Simulation summary

PBE+D3(BJ) run on InS [C2/m, No. 12], two-dimensional (2D) nanosheet, 1 ML finished: mean distance to the nearest neighbour = 2.536 Å, height between the outermost atoms = 3.154 Å, lattice constant a = 3.896 Å, lattice constant b = 10.96 Å